Simulation summary

1. monoclinic HfO2 (space group P21/c, #14), complex of a niobium dopant on a hafnium site and the oxygen vacancy, charge -1, spin 1, on the O site with 4 Hf at a mean 2.20 Å, about C1 symmetry, nucleus: O with 2 Hf at 2.00 to 2.07 Å and 1 Nb at 2.14 Å, 2.14 Å from the atom with the most spin: PBEsol on HSE06 geometries ¹⁷O isotropic hyperfine coupling constant 3.04 MHz, axial component of the ¹⁷O hyperfine tensor, (A∥ − A_iso)/2 -1.83 MHz, e²qQ/h for ¹⁷O -1.35 MHz, spin density integrated over the atom's Voronoi cell 0.077 electrons
2. α-Al2O3 (space group R-3c), Mg on Al's site next to Mg on Al's site, charge +1, spin 3/2, about C1 symmetry, nucleus: O with 2 Al at 1.83 to 1.97 Å and 2 Mg at 1.99 to 2.28 Å, with the most spin, mean of 2 alike: HSE06 (remark: the ground state is unsure) ¹⁷O isotropic hyperfine coupling constant -14.2 MHz, axial component of the ¹⁷O hyperfine tensor, (A∥ − A_iso)/2 -36.4 MHz, e²qQ/h for ¹⁷O -12.5 MHz, asymmetry parameter of the electric-field-gradient (EFG) tensor 0.07, spin density integrated over the atom's Voronoi cell 0.703 electrons, Ns↑ − Ns↓ in the atom's PAW sphere 0.011 electrons